Calculated properties

Crystal, Space group, Case, Theory, Remark, Result
reaction Al(CH3)2Cl* → Al(CH3)Cl* + CH3* on Al/Sc-terminated Al3Sc(111) precovered with 2.5 Me-amd per nm², -, "2.03 nm² cell, Me-amd: N,N'-dimethylacetamidinate", harmonic transition-state theory on r2SCAN+rVV10//rev-vdW-DF2, "the same calculation in rev-vdW-DF2 missed its lab check on clean surfaces' barriers; the layer rearranges into a higher form than its reference, and a lower one may exist; may be too fast, as any rise to the separated fragments isn't counted", log10(kf/s⁻¹) at 200 °C 4.9; log10(kf/s⁻¹) at 300 °C 6.2; log10(kf/s⁻¹) at 400 °C 7.1; log10 of the unblocked reaction probability per gas-surface encounter at 300 °C (no blocking by the layer) -0.7
θ-TaN(0001) with a full layer of NH in the next N sites and adsorbed H₂O₂, -, "adsorbed without dissociation, 1.12/nm²", rev-vdW-DF2, not checked against measurements; an idealized termination, "electronic adsorption energy ΔE_ads, exothermic negative -0.38 eV"
amorphous In-Ga-Zn oxide (In:Ga:Zn = 1:2:1), -, "H atom (of a hydroxyl; nearest O at 1.016 and 1.58 Å; its O has Ga at 1.87 Å (which has 4 O), Ga at 1.89 Å (5 O)) at interstitial H (charge +1; as a hydroxyl; nearest metals Ga at 2.3 Å, Ga at 2.6 Å, In at 2.7 Å, Ga at 2.8 Å and In at 3.0 Å)", HSE06 on r2SCAN geometries, "such values missed their lab check, which had only other elements; a learned potential made the glass", ²H quadrupole coupling constant C_Q 0.159 MHz; electric field gradient asymmetry parameter 0.11
ferroelectric orthorhombic HfO₂, -, "(Al(Hf)–N(O)) defect complex, charge -1, spin 1/2, on the O site with 3 Hf at a mean 2.10 Å, about C1 symmetry, nucleus: O with 4 Hf at 2.12 to 2.27 Å, 2.91 Å from the atom with the most spin", DFT-HSE06, the electron may be partly the host's own, ¹⁷O A_iso -5.95 MHz; A_dip(¹⁷O) (A∥ = A_iso + 2A_dip) -3.10 MHz; ¹⁷O quadrupole coupling constant -1.10 MHz; asymmetry parameter η 0.63; net spin within the atom's Voronoi cell 0.019 electrons; s-projected spin magnetization within the atom's PAW sphere 0.001 electrons
amorphous Ga-Zn mixed oxide with a molar Ga-to-Zn ratio of 1:5, -, "O atom (bonded to 1 Ga and 3 Zn; 2.66 Å from the defect) at an O vacancy holding one H (charge -1; as H on metal; the missing O was bonded to 1 Ga and 3 Zn; nearest metals Ga at 1.6 Å, Zn at 1.7 Å, Zn at 2.1 Å, Zn at 2.2 Å and Zn at 3.0 Å)", HSE06 on r2SCAN geometries, "such values missed their lab check; a learned potential made the glass; it may ionize in a larger cell; metals trap two of the electrons, and in HSE06 such forms are almost never as stable as charge +1; the sign means little, as η is near 1", ¹⁷O quadrupolar coupling constant C_Q 3.03 MHz
bare Cu(100), -, "surface Cu atom (bonded to 8 Cu, and to Cl of the adsorbate; 0.1 Å above the adsorbate-free surface's top heavy atom; one of 6 alike) beside reacted Si2Cl6 (split into Cl5Si2 (on Cu) and Cl (on Cu)), coverage 0.99 per nm²", r2SCAN ΔSCF on r2SCAN+rVV10 geometries, "its lab check passed, but had no case like this; other products may be lower", BE(Cu 2p3/2) relative to the Fermi edge with single-line experimental calibration 932.50 eV; Cu 2p3/2 core-level shift with respect to the substrate line -0.31 eV; Cu 2p3/2 initial-state shift vs. the substrate line -0.59 eV; Cu 2p3/2 final-state shift vs. the substrate line 0.28 eV
"Ru(PF₃)₄(a) → Ru(PF₃)₃(a) + PF₃(a), RuAl(110), Al/Ru termination", -, -, r2SCAN+rVV10//rev-vdW-DF2, the same calculation in rev-vdW-DF2 missed its lab check; the slab's lower magnetic state isn't used, activation energy (Ea) relative to the adsorbed reactant state 0.55 eV
polar orthorhombic (Pca21) HfO₂ with Sc on 6.25% of the cation sites and compensating vacancies on 1.56% of the O sites, -, "ε = 0% (biaxial), (001) film, Hf₃₀Sc₂O₆₃ SQS supercell, uniform P reversal, oxygen moving across the cation planes via a Pbcm structure", r2SCAN+rVV10, not checked against measurements, "ferroelectric switching energy barrier 168.4 meV per formula unit; energy of the switched state referenced to the as-built state, dopants staying on the same sites 1.8 meV per formula unit; Ps along c (ΔP/2) 67.5 μC/cm2"
CHCHCCHCHCHC* → CHCCHCHCHC* + CH* on the Ni/Si-terminated NiSi(010) surface (b < a < c), -, -, optB88-vdW//rev-vdW-DF2, "the same calculation in rev-vdW-DF2 missed its lab check; the surface itself rearranges; the barrier may be too low, as DFT didn't follow the whole path", activation energy (Ea) relative to the adsorbed reactant state 1.28 eV
elementary step CH₃CH(CH₃)OH* → CH₃C(CH₃)OH* + H* on N(CH₃)₂-covered Mo(110) with 4.5 preadsorbed N(CH₃)₂ per nm², -, A = 1.12 nm², optB88-vdW//rev-vdW-DF2, "the same calculation in rev-vdW-DF2 missed its lab check on clean surfaces' barriers; the layer rearranges into a higher form than its reference, and a lower one may exist; it binds differently on the clean surface", "transition-state destabilization relative to the clean surface, both energies referenced to the gas (positive = less stable) 1.50 eV"
EtOH adsorbed on bare β-Si3N4(10-10), -, "coverage 0.76 per nm², intact", ωB97M-V//r2SCAN+rVV10, not checked against measurements; a bond of the surface opens, "electronic adsorption energy ΔE_ads, exothermic negative -2.15 eV"
Os, P63/mmc, Rh on Os's site, PBEsol on r2SCAN geometries, not checked against measurements, solution energy of Rh relative to bulk Rh 0.10 eV